Computed values

tin-doped tetragonal-phase HfO2 (P42/nmc), doping level 3.12% of cation sites, zero stress, one Hf31SnO64 special quasirandom structure (SQS)
functional: r2SCAN+rVV10
mean Bader charge of Sn: 2.59 e
mean Bader charge of Hf: 2.74 e
mean Bader charge of O: -1.37 e